crystal  case  functional  remark  result
an O vacancy near the interface of amorphous HfO2 on amorphous InGaZn4O7  2.7 Å into the amorphous InGaZn4O7 from interface 1, total charge +1, reaction: H in the O vacancy → the vacancy + H on a nearby anion  r²SCAN  one path at one site in one model; not checked against measurements  backward barrier 0.93 eV
SiO2 on Si(110)  Si dangling bond (backed by three Si, a centre of the Pb family) near the interface, 0.7 Å into the Si from interface 2, total charge 0, reaction: Si• + HF → Si-F + H  RPBE  one path at one site in one model; the released atom ends up bonded, not free; an end point may not be fully relaxed; more than one step, with one saddle converged; not checked against measurements  backward barrier 0.93 eV
unsaturated bond on a Ga atom bonded to three N atoms, close to the interface of SiO2 on the polar faces of Al0.25Ga0.75N  0.6 Å into the Al0.25Ga0.75N from interface 1, the metal face, (0001), of Al0.25Ga0.75N against SiO2, total charge 0, reaction: among the atoms of Ga• + HF, a step that breaks O-H and forms O-H  LC-ωPBE  one path at one site in one model; a more direct path may be much lower; not checked against measurements  backward barrier 0.92 eV
normal O site near the interface of an amorphous Al2O3 film on amorphous InGaZnO4  3.9 Å into the amorphous InGaZnO4 from interface 2, total charge +1, reaction: O-H → H on another O, sought towards the channel's middle  r²SCAN  one path at one site in one model; may include a change elsewhere in the stack; the products have a lower arrangement; not checked against measurements  backward barrier 0.73 eV
an As dangling bond (backed by one As, one Ga and one In) near the interface of Al2O3 on As-terminated In0.5Ga0.5As(001)  1.4 Å into the In0.5Ga0.5As from interface 2, the lower As-terminated (001) face of In0.5Ga0.5As against Al2O3, total charge +1, reaction: As-H + H in a bond of the channel → bare As + H2  HISS  one path at one site in one model; the bonds that change differ from those named; an end point may not be fully relaxed; more than one step, with one saddle converged; the path dips below its end; the products have a lower arrangement; not checked against measurements  backward barrier 1.20 eV
dangling bond of As3≡Ga• type near the GaAs(110)/HfO2 interface  1.0 Å into the GaAs from interface 1, the upper (110) face of GaAs against HfO2, total charge 0, reaction: Ga• + H2 → Ga-H + H  r2SCAN+rVV10  one path at one site in one model; the H2 is bound to the site; the released atom ends up bonded, not free; the products have a lower arrangement; not checked against measurements  backward barrier 0.40 eV; energy of reaction (final minus initial state) 0.32 eV
(001)-(2×1) surface of Si, clean away from the reaction site  reaction SiHCl* → SiCl* + H* (decomposition of an adsorbed fragment; the group's H moves to a surface Si atom that is bonded to its site) bridging neighbouring atoms of two dimers in one row (Si and Si), 2.36 nm² surface cell  rev-vdW-DF2//r2SCAN+rVV10  r2SCAN+rVV10 missed its lab check on barriers; a spin crossing wasn't calculated; a state with two lone dangling bonds may have a lower, spin-polarized form; its electronic state is in doubt  reverse activation barrier E_a(rev) 0.66 eV
missing oxygen atom near the interface of o-Hf0.5Zr0.5O2(100) on a-SiO2  1.8 Å into the amorphous SiO2 from interface 1, total charge 0, reaction: Si-Si + H2 → Si-H + H-Si  HISS  one path at one site in one model; may include a change elsewhere in the stack; the products have a lower arrangement; not checked against measurements  backward barrier 2.31 eV; energy of reaction (final minus initial state) 0.19 eV
Si2N2O/Si(001) interface  Si dangling bond (backed by three Si, a centre of the Pb family) near the interface, 0.8 Å into the Si from interface 1, total charge 0, reaction: Si• + H2 → Si-H + H  r2SCAN+rVV10  one path at one site in one model; the released atom ends up bonded, not free; an end point may not be fully relaxed; more than one step, with one saddle converged; the products have a lower arrangement; the same calculation in HSE06 missed its lab check  backward barrier 0.68 eV
Al2O3/Al0.25Ga0.75N(0001) interface with a nearby oxygen vacancy  1.1 Å into the amorphous Al2O3 from interface 2, the N face, (000-1), of Al0.25Ga0.75N against Al2O3, total charge +1, reaction: H in the O vacancy → the vacancy + H on a nearby anion  HSE  one path at one site in one model; the products have a lower arrangement; not checked against measurements  backward barrier 0.88 eV; energy of reaction (final minus initial state) 1.28 eV
hydroxylated low-cristobalite SiO2(101) with 4.9 non-geminal silanols per nm²  etch step (*CH2)2(*O)SiF + H(g) → (*CH2)(*O)SiF• + *CH3 (H• breaking the Si-C back bond, from the C side; CH2 in place of two of the site's O neighbours), 1.63 nm² surface cell  ωB97M-V//r2SCAN+rVV10  r2SCAN+rVV10 missed its lab check on barriers; semilocal DFT tends to lower or remove radicals' barriers; the product probably lies well above its usual form  barrier height for the reverse reaction 1.49 eV
a regular N atom near the interface of nitrided SiO2 on the polar faces of 4H-SiC  1.1 Å into the amorphous SiO2 from interface 1, the Si face, (0001), of 4H-SiC against nitrided SiO2, total charge +1, reaction: H in a bond of the channel → H on the interface's N  HISS  one path at one site in one model; the products have a lower arrangement; not checked against measurements  backward barrier 1.40 eV; energy of reaction (final minus initial state) -0.83 eV
•N=Si2 center near the interface of Si3N4 on Si(001)  4.3 Å into the amorphous Si3N4 from interface 2, total charge 0, reaction: N• + H2 → N-H + H  RPBE  one path at one site in one model; not checked against measurements  backward barrier 0.33 eV
normal O site near the interface of an amorphous HfO2 film on amorphous In3GaZn2O8  1.7 Å into the amorphous In3GaZn2O8 from interface 1, total charge +1, reaction: O-H → H on another O, sought towards the channel's middle  r²SCAN  one path at one site in one model; the products have a lower arrangement; not checked against measurements  backward barrier 0.43 eV; energy of reaction (final minus initial state) 0.36 eV
clean In0.5Ga0.5As(110) surface  etch step *AsH2 + *AsH → *As + AsH3(g) (AsH3 forming from AsH2 and a neighbouring AsH; once the site has reacted with 3 HF), 1.46 nm² surface cell  r2SCAN+rVV10  not checked against measurements; a higher saddle may lie on the way; the alloy is an ordered stand-in; the initial surface may have a lower form; the saddle covers only a later part of the step; the saddle covers only part of the step  reverse activation energy from the adsorbed products 0.21 eV
(0001) face of 4H-SiC with one hydrogen atom bonded to every surface silicon atom  etch step (*C)2SiH2 + H(g) → (*C)SiH3 + *C• (H• breaking the Si-C back bond, from the Si side; once the site has reacted with 1 H2), 0.98 nm² surface cell  r2SCAN+rVV10  this method missed its lab check on barriers; a lower path may exist; on the hexagonally stacked one of this polytype's two terraces; other bonds change too; semilocal DFT tends to lower or remove radicals' barriers  backward barrier 0.37 eV